DFT results

r2SCAN+rVV10 predicts that RbKGeI4 (I4mm) has a density of states effective mass for electrons of 0.80 m_0, a NC (300 K) of 1.8e+19 cm⁻³, an E_CB2 − E_CB1 of 0.00 eV, an effective mass of holes of 0.12 m_0, a hole DOS mass mdh of 0.49 m_0 and a valence band effective density of states Nv at 300 K of 8.6e+18 cm⁻³. r2SCAN+rVV10 gives trigonal HfH2P2O6 (P-3m1, trigonal) a density of states effective mass for electrons of 0.99 m_0, a NC (300 K) of 2.5e+19 cm⁻³, an E_CB2 − E_CB1 of 0.39 eV, an effective mass of holes of 2.0 m_0, a hole DOS mass mdh of 2.5 m_0 and a valence band effective density of states Nv at 300 K of 9.9e+19 cm⁻³.